Calculated properties

| Compound | Space group | Case | Theory | Cu acceptor level above the valence band maximum [eV] | Deepest defect energy level (above the VBM or below the CBM, whichever is closer) [eV] |
|---|---|---|---|---|---|
| orthorhombic Ba₂ZnS₃ | Pnma, no. 62 | copper-for-barium substitution | r2SCAN, against HSE06's band edges | 1.34 | 1.34 |